DFT results

B2 TiRu (Pm-3m) by SevenNet-l3i5 (machine-learned potential) → Voigt–Reuss–Hill shear modulus 67.48 GPa, E$_{VRH}$ 185.1 GPa, elastic stiffness constant C$_{11}$ 352.9 GPa, elastic stiffness constant C$_{12}$ 184.4 GPa, elastic stiffness constant C$_{44}$ 58.15 GPa, VRH Poisson's ratio 0.372
ScAl3O6 (R32), R32 order with 50% unlike pairs by SevenNet-0 (machine-learned potential) → Voigt–Reuss–Hill shear modulus 105.1 GPa, E$_{VRH}$ 270.9 GPa, max. Γ phonon freq. (computed cell) 756.9 cm⁻¹, configurational energy (R3 ordering taken as zero) 32.82 meV per atom, VRH Poisson's ratio 0.289, longitudinal wave velocity of the polycrystalline aggregate 9.581 km/s
Si by PET-OMAD-S (machine-learned potential) → Voigt–Reuss–Hill shear modulus 50.73 GPa, E$_{VRH}$ 127.6 GPa, ΔE (vs. Cmcm phase) -90.40 meV per atom, VRH Poisson's ratio 0.258, empirical-model Hv 7.661 GPa, longitudinal wave velocity of the polycrystalline aggregate 8.176 km/s; vs expt.: shear modulus 67 GPa (polycrystal, 298 K), Young's modulus 165 GPa (bulk), Poisson's ratio 0.28 (diamond cubic, 300 K, (100) orientation), Knoop hardness 11.28 GPa (diamond, 300 K), longitudinal speed of sound 9050 m/s, or 9.05 km/s (average value)
Ru$_2$NbTi (P4/mmm) by MACE-MPA-0 (machine-learned potential) → Voigt–Reuss–Hill shear modulus 72.47 GPa, E$_{VRH}$ 196.0 GPa, elastic stiffness constant C$_{11}$ 363.5 GPa, elastic stiffness constant C$_{12}$ 119.2 GPa, elastic stiffness constant C$_{13}$ 175.3 GPa, elastic stiffness constant C$_{33}$ 326.1 GPa
BCT-ZnO by PET-OMat-S (machine-learned potential) → Voigt–Reuss–Hill shear modulus 34.99 GPa, E$_{VRH}$ 95.68 GPa, elastic stiffness constant C$_{11}$ 145.2 GPa, elastic stiffness constant C$_{12}$ 94.34 GPa, elastic stiffness constant C$_{13}$ 102.7 GPa, elastic stiffness constant C$_{33}$ 213.5 GPa; vs expt.: ZnO (P63mc): Young's modulus 124 GPa (298 K); ZnO (zincite, P63mc): shear modulus 44.2 GPa (polycrystal, 298 K, 99% dense, ultrasonic interferometry)
Ni$_2$Co$_2$RuSi$_{10}$ (R$\bar{3}$m) by SevenNet-l3i5 (machine-learned potential) → Voigt–Reuss–Hill shear modulus 25.82 GPa, E$_{VRH}$ 73.74 GPa, elastic stiffness constant C$_{11}$ 198.6 GPa, elastic stiffness constant C$_{12}$ 146.0 GPa, elastic stiffness constant C$_{13}$ 153.4 GPa, elastic stiffness constant C$_{33}$ 240.2 GPa
Ca3SiSe (Imma) by PET-OMAD-S+D3(BJ) (machine-learned potential) → Voigt–Reuss–Hill shear modulus 17.97 GPa, E$_{VRH}$ 46.92 GPa, VRH Poisson's ratio 0.305, longitudinal wave velocity of the polycrystalline aggregate 4.937 km/s, transverse elastic wave velocity in the polycrystal 2.613 km/s, elastic Debye temperature θ$_D$ 284.1 K
Hf$_2$Si$_2$PBr (P4mm) by DFT (PBE) → Voigt–Reuss–Hill shear modulus 56.45 GPa, E$_{VRH}$ 137.2 GPa, elastic stiffness constant C$_{11}$ 210.6 GPa, elastic stiffness constant C$_{12}$ 66.70 GPa, elastic stiffness constant C$_{13}$ 65.28 GPa, elastic stiffness constant C$_{33}$ 62.77 GPa